r2SCAN meta-GGA run on trigonal Ti3NbAl2C2 [P3m1] finished: density = 4.66 g/cc, energy relative to the most stable decomposition products = 7 meV/atom, cohesive energy per atom = 6.12 eV per atom, electronic DOS g(EF) = 0.33 per eV per atom
r2SCAN meta-GGA run on Co7NiSi16 [Fm-3m] finished: density = 5.09 g/cc, energy relative to the most stable decomposition products = -2 meV/atom, cohesive energy per atom = 5.08 eV per atom, electronic DOS g(EF) = 0.31 per eV per atom
r2SCAN meta-GGA run on rhombohedral aluminium monoselenide (AlSe) [R3m] finished: density = 3.38 g/cc, energy relative to the most stable decomposition products = 2 meV/atom, cohesive energy per atom = 3.90 eV per atom
r2SCAN meta-GGA run on rhombohedral Ra4CaHf5O15 [R-3m] finished: density = 9.36 g/cc, energy relative to the most stable decomposition products = 42 meV/atom, cohesive energy per atom = 6.84 eV per atom
r2SCAN meta-GGA run on In2Si2O7 [C2/m] finished: density = 5.01 g/cc, energy relative to the most stable decomposition products = -22 meV/atom, cohesive energy per atom = 5.60 eV per atom [experiment: density = 5112 kg/m³]
r²SCAN+rVV10 run on monoclinic C4H10N2S [P21/c] finished: density = 1.31 g/cc, energy relative to the most stable decomposition products = 131 meV/atom, cohesive energy per atom = 4.08 eV per atom
r²SCAN+rVV10 run on monoclinic MgSb4Se7 [C2/m] finished: density = 5.48 g/cc, energy relative to the most stable decomposition products = 13 meV/atom, cohesive energy per atom = 3.13 eV per atom
r2SCAN meta-GGA run on rhombohedral V3Cr3Ge2 [R32] finished: density = 7.51 g/cc, energy relative to the most stable decomposition products = 41 meV/atom, cohesive energy per atom = 4.24 eV per atom, electronic DOS g(EF) = 0.44 per eV per atom